DFT results

crystal, case, method, remark, result
"Si(001)-(2×1), bare except at the reaction site", "reaction F* + H* → HF(g) (recombinative desorption) at facing atoms of two dimer rows (Si-F and Si-H), 2.36 nm² cell", transition-state theory on HSE06-D3(BJ)//r2SCAN+rVV10, "r2SCAN+rVV10 missed its lab check on barriers; a state with two lone dangling bonds may have a lower, spin-polarized form", log10 of the rate constant of crossing the barrier in s⁻¹ (400 °C) -8.0; log10 of the rate constant of crossing the barrier in s⁻¹ (600 °C) -3.0; log10 of the rate constant of crossing the barrier in s⁻¹ (800 °C) 0.1; log10 of the rate constant of crossing the barrier in s⁻¹ (1000 °C) 2.3
α-cristobalite SiO2(101) with 4.9 × 10¹⁴ NH2 cm⁻², "etch step (*O)3SiF + HF(g) + HF(g) → (*O)2SiF2 + *OH + HF(g) (HF breaking the Si-O back bond, with a second HF as the proton's relay), 1.63 nm² cell", transition-state theory on r2SCAN+rVV10, "this method missed its lab check on barriers; the products lie above the transition state; the surface is metastable, as it has a lower form", "log10 of the rate constant of crossing the barrier in s⁻¹ (from the adsorbed state, 25 °C) -11.2; log10 of the rate constant of crossing the barrier in s⁻¹ (from the adsorbed state, 250 °C) -1.3; log10 of the rate constant of crossing the barrier in s⁻¹ (from the adsorbed state, 600 °C) 3.9"
(0001) surface of β-Si3N4 terminated by NH2 (6.0 nm⁻²) and NH (6.0 nm⁻²), "etch step (*N)2SiF2 + HCl(g) + NH3(g) → (*N)SiClF2 + *NH + NH3(g) (HCl breaking the Si-N back bond, with NH3 as the proton's relay; once the site has reacted with 1 HF; the site also has a dative bond to *NH2), 1.50 nm² cell", transition-state theory on HSE06-D3(BJ)//r2SCAN+rVV10 with a ωB97M-V cluster correction, r2SCAN+rVV10 missed its lab check on barriers; a higher saddle may lie on the way; other bonds change too; the saddle covers only a later part of the step, "log10 of the rate constant of crossing the barrier in s⁻¹ (from the adsorbed state, 25 °C) -36.3; log10 of the rate constant of crossing the barrier in s⁻¹ (from the adsorbed state, 250 °C) -16.0; log10 of the rate constant of crossing the barrier in s⁻¹ (from the adsorbed state, 600 °C) -5.2"